Within r²SCAN+rVV10, monoclinic Tl3ThCl7 (No. 8) is found to have an electron DOS effective mass of 5.7 m₀, an electron effective density of states (Nc) at 300 K of 3.4e+20 per cm³, a spacing of the two lowest CBs of 0.04 eV, a hole eff. mass of 1.9 m₀, an effective hole mass for density of states calculations of 3.6 m₀ and an effective DOS Nv (T = 300 K) of 1.7e+20 per cm³.
CuAu2InTe4 (I-42m) was studied in r²SCAN+rVV10, where its principal EFG component Vzz at the Cu site equals -0.43 ×10²¹ V/m², its EFG asymmetry (Cu) equals 0.00, its Cu quadrupolar coupling magnitude equals 2.30 MHz, its highest zero-field quadrupole resonance frequency of the Cu nuclei equals 1.15 MHz, its principal EFG component Vzz at the In site equals 0.95 ×10²¹ V/m² and its EFG asymmetry (In) equals 0.00.
Within r²SCAN+rVV10, tetragonal Ba5Al4Bi5 (No. 104) is found to have a principal EFG component Vzz at the Al site of 3.17 ×10²¹ V/m², an EFG asymmetry (Al) of 0.09, an Al quadrupolar coupling magnitude of 11.2 MHz and a highest zero-field quadrupole resonance frequency of the Al nuclei of 3.36 MHz.
Within r²SCAN+U+rVV10, RbK2VBr6 (R3) is found to have a calculated band gap of 1.6 eV.
Within r²SCAN, tetragonal La2PdAu4Ga3 (No. 115) is found to have a real relative permittivity (n² − k²) at 633 nm of -5.3 and an imaginary part of the dielectric function at 633 nm of 13.
Within r²SCAN, monoclinic SrMg9Cu3 (No. 12) is found to have a strontium 4d density of states at the Fermi energy per eV per strontium atom of 1.36 and a copper 3d density of states at the Fermi energy per eV per copper atom of 0.075.
cubic TiPdAgIn (No. 216) was studied in r²SCAN, where its volume equals 17 Å3/atom.
Within r²SCAN+rVV10, triclinic Eu(H2SO4)2(HSO4)2 (No. 2) is found to have a volume of 12 Å3/atom.